DFT results

* hydroxylated rutile SnO2(110), with 4.7 terminal OH and 4.7 bridging OH per nm², S atom (in SH; bonded to H, and to Sn of the surface; accepting 2 H bonds from O, donating an H bond to O) of the adsorbed product of the step OH* + H2S → SH* + H2O, coverage 0.78 per nm²: PBEsol ΔSCF on r2SCAN+rVV10 geometries (remark: not checked against measurements; the product may have lower forms) S 2p3/2 chemical shift referenced to the sulfur atom bonded to 2 H in the free H$_{2}$S molecule -2.88 eV
* clean β-Si$_{3}$N$_{4}$(0001) slab, S atom (in F2S; bonded to 2 F, and to 2 N of the surface) of reacted SF6 (split into F2S (on N) and 4 × F (on Si)), θ = 0.67 nm⁻²: r2SCAN ΔSCF on r2SCAN+rVV10 geometries (remark: not checked against measurements; the surface is metastable, as it has a lower form; other products may be lower) S 2p3/2 chemical shift referenced to the sulfur atom bonded to 6 F in the free SF$_{6}$ molecule -5.17 eV, S 2p3/2 initial-state shift vs. S bound to 6 F in SF$_{6}$(g) -3.20 eV, electronic relaxation part of the sulfur 2p3/2 XPS shift, referenced to S attached to 6 F in SF$_{6}$ vapour -1.97 eV